Compound & Space group & Case & Method & Remark & Result \\
\hline
La$_{5}$RuTe$_{4}$(001) surface & I4/m, No. 87 & 12.8 Å thick layer & HSE06 & - & electronic DOS in a window of about ±0.2 eV centered on the Fermi energy 0.407 states/eV per atom \\
YB$_{4}$ & P4/mbm, No. 127 & Br dopant on a B site (Br$_{\mathrm{B}}$) (site 2 of 3), 1 in every 32 substituted & r2SCAN & - & lattice parameter a 7.205 Å; lattice parameter c 4.089 Å; mean dopant–neighbour distance over the 3 closest atoms 2.088 Å; ΔV$_{atom}$/V$_{atom}$ 4.658 % \\
BaYBi & I4/mmm, No. 139 & - & PBEsol & - & formation energy from the elements -0.74 eV per atom \\
Ag$_{2}$MoBr$_{6}$ & R$\bar{3}$, No. 148 & - & r²SCAN+rVV10 & - & magnetic moment 0.22 Bohr magnetons per atom \\
paramontroseite VO$_{2}$(100) surface & - & 4.6 Å thick layer & PBEsol & - & surface energy σ 0.53 J m⁻² \\
Ni$_{8}$P(110) surface & I4/mmm, No. 139 & 10.3 Å thick layer & HSE12s & doubtful & work function Φ 4.29 eV \\
BaIn$_{2}$Ga(010) surface & Amm2, No. 38 & 10.1 Å thick layer & r²SCAN+SOC & doubtful: it includes the strain energy of another functional's geometry & surface energy σ 0.48 J m⁻² \\
1T-PtS$_{2}$ & P$\bar{3}$m1, No. 164 & Fe dopant on a Pt site (Fe$_{\mathrm{Pt}}$), 11.1% Fe doping & rVV10 & doubtful: the moment doesn't fit the electron count, so bands are partly filled on this k-mesh & calculated HOMO-LUMO energy gap ΔE$_{HL}$ 0.000 eV \\
Ga$_{3}$AlN$_{4}$ & Pmm2, No. 25 & neutral Ga vacancy (V$_{\mathrm{Ga}}$) (site 1 of 2), 32-atom supercell, referenced to the pure elements & HSE06 & - & E$_{f}$ 7.80 eV \\
Sc$_{2}$GeN & R$\bar{3}$m, No. 166 & neutral Ge vacancy (V$_{\mathrm{Ge}}$), 28-atom supercell, referenced to the pure elements & optB88-vdW & doubtful: it includes the strain energy of another functional's geometry & E$_{f}$ 1.91 eV \\
SiGe$_{3}$O$_{8}$ & P$\bar{4}$, No. 81 & - & RS-DDH & - & E$_{onset}$ (α = 10 μm⁻¹) 9.033 eV; reflectance at 589 nm 3.753 %; optical constant n at 589 nm 1.481; absorption index k at 589 nm 0.000; optical constant n at 193 nm 1.575; absorption index k at 193 nm 0.000 \\
Ba$_{3}$Sc$_{2}$HfO$_{9}$ & P$\bar{3}$m1, No. 164 & neutral Ba vacancy (V$_{\mathrm{Ba}}$) (site 1 of 2), 30 atoms per supercell & r2SCAN & - & electronic DOS in a window of about ±0.4 eV centered on the Fermi energy 0.938 states/eV per atom \\
Ta$_{4}$Cr(100) surface & I4/m, No. 87 & 3.6 Å thick layer & PBEsol & - & work function Φ 4.04 eV \\
Sr4Mg3Ag & - & (110) film, about 11 Å thick (on the ordered crystal's own axes), with Ba for the outermost Sr & AM05 & - & work function Φ 1.26 eV \\
SnGe & Cm, No. 8 & Bi dopant on a Ge site (Bi$_{\mathrm{Ge}}$) (site 4 of 4), 1 in every 16 substituted & PBEsol & - & electronic DOS in a window of about ±0.4 eV centered on the Fermi energy 0.235 states/eV per atom \\
orthorhombic TaMo2ReSe8 & #25 & - & r2SCAN & doubtful: it includes the strain energy of another functional's geometry & formation energy from the elements -0.65 eV per atom \\
Sb$_{6}$Se$_{4}$Te$_{5}$ & C2/m, No. 12 & sheet, 1-layer & HISS & - & ionization potential (IP) 5.34 eV \\
CaGeO$_{3}$ & C2/c, No. 15 & neutral Ca vacancy (V$_{\mathrm{Ca}}$) (site 2 of 2), 40 atoms per supercell & SOGGA & - & total spin magnetic moment of the cell 2.001 μB; max. atomic spin moment m$_{s}$ 0.518 μB \\
TiTa$_{2}$C$_{2}$(110) surface & C2/c, No. 15 & 17.7 Å thick layer & vdW-DF2 & - & electronic DOS in a window of about ±0.2 eV centered on the Fermi energy 0.526 states/eV per atom \\
Ca$_{2}$Ga$_{7}$Ge & P$\bar{4}$m2, No. 115 & neutral Ga vacancy (V$_{\mathrm{Ga}}$) (site 1 of 5), 30-atom supercell, referenced to the pure elements & PET-OMat-S (machine-learned potential) & - & E$_{f}$ 0.56 eV \\
NaO(11$\bar{2}$0) surface & P6$_{3}$/mmc, No. 194 & 3.7 Å thick layer & PBEsol & doubtful: two programs disagree under PBEsol & electron affinity χ 1.08 eV \\
vacancy-ordered double perovskite Rb$_{2}$HfCl$_{6}$ & Fm$\bar{3}$m, No. 225 & - & PBEsol & - & lattice parameter a 10.10 Å \\
MgZnGe$_{3}$O$_{8}$ & Cm, No. 8 & neutral Ge vacancy (V$_{\mathrm{Ge}}$) (site 1 of 2), 26 atoms per supercell & HSE06 & - & calculated largest spacing between adjacent energy levels near the Fermi level 2.682 eV; calculated HOMO-LUMO energy gap ΔE$_{HL}$ 1.388 eV; total spin magnetic moment of the cell 4 μB; max. atomic spin moment m$_{s}$ 0.662 μB \\
CuAg$_{2}$InTiSe$_{4}$ & P$\bar{4}$2m, No. 111 & - & SCAN & doubtful: the cell and its end members may not have kept one structure & energy relative to the composition-weighted average of Ag$_{3}$InTiSe$_{4}$ and Cu$_{3}$InTiSe$_{4}$ in their P$\bar{4}$3m forms -22.33 meV per atom \\
MgAg$_{3}$ZnGa & P2$_{1}$/m, No. 11 & - & PBEsol & - & volume per atom 16.6 Å^3/atom \\
AgInP$_{2}$Se$_{6}$ & P$\bar{3}$1c, No. 163 & - & HISS & - & calculated direct gap E$_{g}$,dir 2.072 eV; direction-averaged hole mass m$_{h}$ (harmonic mean) 0.812 m0 \\
La$_{2}$AlGe$_{2}$ & P4/mbm, No. 127 & neutral H in an interstitial position (H$_{\mathrm{i}}$), 30-atom supercell, referenced to the pure elements & r2SCAN & - & E$_{f}$ -0.23 eV \\
ZrGeO$_{4}$(010) surface & P2$_{1}$/c, No. 14 & 7.0 Å thick layer & r2SCAN & - & calculated direct gap E$_{g}$,dir 3.366 eV \\
Fe$_{15}$GaAl$_{4}$ & P4/mmm, No. 123 & - & BEEF-vdW & doubtful: it includes the strain energy of another functional's geometry & formation energy from the elements -0.19 eV per atom \\
Y2Ir4RhB4 & Fmmm & neutral Rh-on-Ir antisite (site 1 of 2), 33-atom cell, from the pure elements & r2SCAN & - & E$_{f}$ -0.07 eV \\
HgZn$_{3}$O$_{4}$ & Pmn2$_{1}$, No. 31 & Bi dopant on a Hg site (Bi$_{\mathrm{Hg}}$), 1 in every 4 substituted & PET-OMat-S (machine-learned potential) & - & substitution energy -1.28 eV \\
VMo$_{2}$CrO$_{6}$ & R3, No. 146 & Mn dopant on a Cr site (Mn$_{\mathrm{Cr}}$), 1 in every 4 substituted & r2SCAN & doubtful: it includes the strain energy of another functional's geometry & substitution energy 0.99 eV \\